Computed values

Q: What does r²SCAN+rVV10 with HSE06 band edges give for a Si_Mo center in hexagonal molybdenum(IV) telluride (remark: not converged with the cell's size; a charge may not be stable)?
A: The transition level above valence band (+2/+1) is 0.13 eV and the transition level below conduction band (+2/+1) is 1.06 eV.